Calculated properties

cleavage of the SiF3–F bond in gas-phase SiF4 by B2GP-PLYP-D3(BJ)//ωB97X-D3(BJ) (remark: not checked against measurements) → dissociation energy at 0 K 6.95 eV
surface reaction cyclo[CH2CH2CH2CH2CH2CH2]* → cyclo[CH2CH2CH2CH2CH2CH]* + H* over the Al-terminated (100) plane of RuAl by rev-vdW-DF2 → d(C–H) at the transition state for the bond being cleaved 1.56 angstrom, ν‡ (magnitude of the imaginary frequency, fixed slab) 1307 cm⁻¹, total net Bader charge of the adsorbed species in the TS geometry -0.67 e, change in forward activation energy on including zero-point energy -0.16 eV